Calculated properties

Crystal	Space group	Functional	Cell volume per atom [Å3/atom]
OsGdSr₂O₆	P2₁/c	DFT-r2SCAN	14.1
MnCa₂LiH₆	Fm3̄m	DFT-r2SCAN	9.0
Rb2Zn2Si8O19	C2	DFT-r2SCAN	13.8
LiNbRuSn	F-43m	DFT-r2SCAN	15.7
Cs2MgMnF6	R3m	r2SCAN+U	16.6
PuCa₃N₄	C2/m	DFT-r2SCAN	14.6
GaTlRb₂Br₄	P2/m	r2SCAN+rVV10	36.6
AlCu₂SrSi	Imm2	DFT-r2SCAN	18.2
Ni₁₄CrAs	P4/mmm	DFT-r2SCAN	10.8
PtMg₆	Cmcm	DFT-r2SCAN	20.4
Cr₅Se₆	P3̄1c	DFT-r2SCAN	19.8
Nb5PdAu4	P4/mmm	DFT-r2SCAN	17.1